Computed values

r2SCAN predicts that an O3≡Si• dangling bond near the SiO2/Si0.75Ge0.25(001) interface, with the Si0.75Ge0.25 pseudomorphically strained to Si (3.6 Å into the amorphous SiO2 from interface 2, total charge +1, reaction: Si-H + H on an anion → bare Si + H2) (remark: one path at one site in one model; the same calculation in HSE06 missed its lab check) has an energy of the initial state relative to the neutral dangling bond alone, H2 in the gas and a hole at the valence edge of Si0.75Ge0.25 of -0.11 eV, an energy of the transition state relative to the neutral dangling bond alone, H2 in the gas and a hole at the valence edge of Si0.75Ge0.25 of 0.54 eV and an energy of the final state relative to the neutral dangling bond alone, H2 in the gas and a hole at the valence edge of Si0.75Ge0.25 of 0.22 eV. HSE06 gives a Si dangling bond (backed by two Ge and one Si) near the interface of HfO2/SiO2 on Si0.75Ge0.25(001) strained to Si (0.6 Å into the Si0.75Ge0.25 from interface 4, the lower (001) face of Si0.75Ge0.25 against SiO2, total charge +1, reaction: Si-H + H in a bond of the channel → bare Si + H2) (remark: one path at one site in one model; an end point may not be fully relaxed; this method missed its lab check) an energy of the initial state relative to the neutral dangling bond alone, H2 in the gas and a hole at the valence edge of Si0.75Ge0.25 of -0.04 eV and an energy of the transition state relative to the neutral dangling bond alone, H2 in the gas and a hole at the valence edge of Si0.75Ge0.25 of 0.74 eV.